Simulation summary

ωB97X-D3(BJ) gives gaseous Ta(CF3)Cl4⁻ (doublet, anion of: tetrachloro(trifluoromethyl)tantalum) a ∠(Cl–Ta–Cl)_max of 125 degrees.